First-principles data

Compound	Symmetry	System	Theory	V/N [Å^3/atom]
Mg2CdZnO4	P4mm	-3% biaxial strain in the (001) plane	DFT (PBEsol)	10.6